DFT results

compound & case & theory & remark & result \\
\hline
clean GaAs(110) surface & surface Ga atom (bonded to 3 As, and to C of the adsorbate; 0.3 Å below the adsorbate-free surface's top heavy atom) beside intact adsorbed MgCp2, 0.74 nm⁻² coverage & r2SCAN+rVV10 & partly dissociated, with a bond stretched by over 18% & shortest bond length Ga-As 2.44 Å; longest bond length Ga-As 2.46 Å; bond length Ga-C (to the adsorbate) 2.18 Å \\
clean In₀.₅Ga₀.₅As(110) surface & surface Ga atom (bonded to 3 As, and to P of the adsorbate; 0.6 Å below the adsorbate-free surface's top heavy atom) beside intact adsorbed PH3, 0.69 nm⁻² coverage & r2SCAN+rVV10 & the alloy is an ordered stand-in & shortest bond length Ga-As 2.45 Å; longest bond length Ga-As 2.47 Å; bond length Ga-P (to the adsorbate) 2.49 Å \\